First-principles data

MnMgO3 ilmenite; r²SCAN+U; C11: 347 GPa; C12: 128 GPa; C13: 101 GPa; C33: 292 GPa; C44: 95.3 GPa; C14: 8.8 GPa
Cu3Pd3B [Fd-3m, cubic]; r²SCAN; enthalpy of formation: -0.19 eV atom⁻¹
GdAu2Zn3 [P6/mmm]; r²SCAN; real dielectric function ε_1(633 nm): -8.0; optical dielectric constant (imaginary part, 633 nm): 12
Ba2FeScO5 [Cmc21]; r²SCAN+U; effective mass of electrons along the crystallographic c axis: 15 m_0; electron effective mass m_e* along the a direction: 24 m_0
Mg3AuZn2 [P4/mmm]; r²SCAN; absorption cross section per unit volume of a small sphere in water from 400 to 700 nm: 7.8 μm²/μm³; absorption cross section per unit volume of a small sphere in water from 700 to 1350 nm: 1.3 μm²/μm³
VLaSi [P4/nmm, tetragonal]; r²SCAN; L* (CIELAB colour): 74; CIELAB a* (+ red, − green): 4; CIELAB b*: 0.00; CIELAB chroma: 4
Na2AsTe2 [P212121, orthorhombic]; r²SCAN+rVV10; number of 5p electrons per tellurium atom in filled states: 4.7; tellurium 5p band centre (filled states only, valence band top at zero): -1.58 eV
Np2MnK2Se6 [C2/m, monoclinic]; r²SCAN+rVV10; number of 3p electrons per potassium atom in filled states: 6.0; potassium 3p band centre (filled states only, valence band top at zero): -13.59 eV; number of 3d electrons per manganese atom in filled states: 5.3; manganese 3d band centre (filled states only, valence band top at zero): -2.69 eV; number of 6d electrons per neptunium atom in filled states: 2.3; number of 5f electrons per neptunium atom in filled states: 3.9
Zn6PtNi [Fmmm, orthorhombic]; r²SCAN; ε_2^inter(3 eV): 11; ε_2^inter(5 eV): 8.8
Pt5CaSi3 [Cmcm, orthorhombic]; r²SCAN; ε_2^inter(3 eV): 11; ε_2^inter(5 eV): 7.0
HSCl7 [P-1, triclinic]; r²SCAN+rVV10; enthalpy of formation: -0.36 eV atom⁻¹
Sc5Rh4Au [P4/mmm]; r²SCAN; spectral extent of optical hyperbolicity: 0.00 eV; average interband dielectric loss factor ε″ over the 800–2500 nm band: 39
NiCoZr3 [C2/m, monoclinic]; r²SCAN; computed VBM–CBM gap: 0.00 eV
Hf4RhCu [P4/mmm]; r²SCAN; wavelength of the dip in R(λ): 690 nm; reflectance at the dip minimum: 49 %
NpPb2NaBr8 [P2/m, monoclinic]; r²SCAN+rVV10; magnetic moment: 0.33 Bohr magnetons per atom
Al8Ag3Ba3 [Immm, orthorhombic]; r²SCAN; L* (CIELAB colour): 79; CIELAB a* (+ red, − green): 2; CIELAB b*: -3; CIELAB chroma: 4